Q: What does rVV10 give for KOsCa2O6 (Fm-3m)?
A: The volume is 15 Å³/atom.

Task: estimate the MACE-MPA-0 (machine-learned potential) result for RhIr3O8 (Cmmm).
Answer: volume 11 Å³/atom

Q: What does MACE-MPA-0 (machine-learned potential) give for Cu2GeO2 (C2/c)?
A: The volume is 13 Å³/atom.

Q: What does DFT-PBEsol give for HfZrSe4 (Cmmm) (at 4 GPa)?
A: The volume is 24 Å³/atom.